DFT results

With MACE-MPA-0+D3(BJ) (machine-learned potential), we obtain for BiSb3SeTe5 (R3m) (-1% biaxial strain in the (0001) plane) a strain energy of 1.102 meV atom⁻¹ and an average in-plane normal stress (+ tensile, − compressive) of -0.570 GPa.
With rVV10, we obtain for SnSe (tin selenide) (Cmcm) (-1.5% uniaxial strain along [100]) a length of lattice vector a of 4.259 Å, a lattice parameter b of 12.01 Å, a c of 4.386 Å, a theoretical density of 5.854 g cm⁻³, a mean nearest-neighbour (NN) spacing of 2.771 Å and a minimum first-shell distance around Se of 2.771 Å. Experimentally, unstrained SnSe (orthorhombic, Pnma) has a density of 6.179 g/cm³ (300 K).